{"compound": "rhombohedral Rb2PbU3S8", "space_group": "R3m", "method": "r2SCAN+rVV10", "heat of formation [eV/atom]": -1.52}
{"compound": "orthorhombic In4SnBi", "space_group": "Pmmn", "method": "DFT (r2SCAN)", "worst-axis resistivity scaling figure of merit ρ0 × λ [×10⁻¹⁶ Ω m²]": 14.5}
{"compound": "Cr2Co3Ir3", "space_group": "P-6m2", "method": "DFT (r2SCAN)", "number of electrons in occupied 3d states per Cr atom": 5.0, "occupied Cr 3d band center relative to the Fermi level [eV]": -2.62, "number of electrons in occupied 3d states per Co atom": 7.7, "occupied Co 3d band center relative to the Fermi level [eV]": -2.83, "number of electrons in occupied 5d states per Ir atom": 7.9, "occupied Ir 5d band center relative to the Fermi level [eV]": -3.87}
{"compound": "monoclinic TlBaMnCl5", "space_group": "C2/c", "method": "r2SCAN+U+rVV10", "Vzz at the Tl nucleus [×10²¹ V/m²]": 14.2, "asymmetry parameter of the electric field gradient at Tl": 0.45, "Vzz at the Ba nucleus [×10²¹ V/m²]": -9.88, "asymmetry parameter of the electric field gradient at Ba": 0.37, "absolute value of the nuclear quadrupole coupling constant of barium [MHz]": 56.4, "Ba NQR frequency ν_NQR (highest line) [MHz]": 28.8}
{"compound": "tetragonal PtSi", "space_group": "I4/mcm", "method": "DFT (r2SCAN)", "average Pt Bader charge [e]": -1.37, "average Si Bader charge [e]": 1.37}
{"compound": "Sc2CuAg", "space_group": "P4/mmm", "method": "DFT (r2SCAN)", "number of electrons in occupied 3d states per Sc atom": 1.9, "occupied Sc 3d band center relative to the Fermi level [eV]": -1.76, "number of electrons in occupied 3d states per Cu atom": 9.7, "occupied Cu 3d band center relative to the Fermi level [eV]": -3.14, "number of electrons in occupied 4d states per Ag atom": 9.7, "occupied Ag 4d band center relative to the Fermi level [eV]": -5.60}
{"compound": "orthorhombic CaPtAl4", "space_group": "Cmcm", "method": "DFT (r2SCAN)", "volume-specific absorption cross-section σ_abs/V of a small sphere in H₂O (400–700 nm) [μm²/μm³]": 15, "volume-specific absorption cross-section σ_abs/V of a small sphere in H₂O (700–1350 nm) [μm²/μm³]": 4.5}
{"compound": "CuZnTe2", "space_group": "R3m", "method": "r2SCAN+rVV10", "R(450 nm) [%]": 18, "R(550 nm) [%]": 8, "R(633 nm) [%]": 5, "R(650 nm) [%]": 11}
{"compound": "rhombohedral Sc3TaAl8", "space_group": "R3m", "method": "DFT (r2SCAN)", "heat of formation [eV/atom]": -0.46}
{"compound": "tetragonal La3CeCu2O8", "space_group": "P4mm", "method": "r2SCAN+U", "local magnetic moment on Ce [μ_B]": 0.37}
{"compound": "orthorhombic RbCeCuSe3", "space_group": "Cmcm", "method": "hybrid DFT (HSE06)", "computed smallest direct gap [eV]": 1.80, "computed energy gap including spin-orbit interaction [eV]": 1.56}
{"compound": "C12H12N4", "space_group": "C2/c", "method": "hybrid DFT (HSE06)", "computed electronic band gap [eV]": 1.88}